DFT results

When an O atom (of a hydroxyl; neighbours Ga at 1.88 Å (which has 4 O), In at 2.24 Å (6 O), Zn at 2.25 Å (5 O); H at 1.001 Å; 1.0 Å from the defect) at interstitial H (charge +1; as a hydroxyl; nearest metals Ga at 2.3 Å, Ga at 2.7 Å, Zn at 2.7 Å, In at 2.8 Å and Zn at 3.0 Å) in a-InGaZnO₄ (cooling rate 270 K/ps) is calculated with r²SCAN with a full core hole (remark: such values missed their lab check; a learned potential made the glass), the O K-edge absorption onset shift relative to the same atom without the defect is 2.05 eV and the O K-edge absorption centroid shift relative to the same atom without the defect is 0.96 eV.